amorphous mixed oxide of indium, gallium and zinc in the atomic proportions 2:3:1, O atom (bonded to 2 Ga and 2 Zn; 2.75 Å from the defect) at an O vacancy (charge +2; the missing O was bonded to 1 In and 2 Ga; nearest metals Ga at 2.2 Å, In at 2.2 Å, Ga at 2.8 Å, Zn at 3.0 Å and In at 3.1 Å); DFT (r2SCAN) (remark: not checked against measurements; a learned potential made the glass; without the cell's charged background, about 0.2 eV higher per unit of positive charge; with the core hole its sign may differ); initial-state O 1s core-level shift (CLS) from the mean O binding energy in the defect-free film 0.42 eV; initial-state O 1s core-level binding energy shift relative to the same atom in the defect-free structure 0.12 eV